{"compound": "formation of CH* and O* from HCO* on the Mo/N-terminated β-Mo2N(001) slab", "method": "optB88-vdW//rev-vdW-DF2", "remark": "the same calculation in rev-vdW-DF2 missed its lab check", "forward barrier Ea,fwd, referenced to the adsorbed reactant [eV]": 1.21}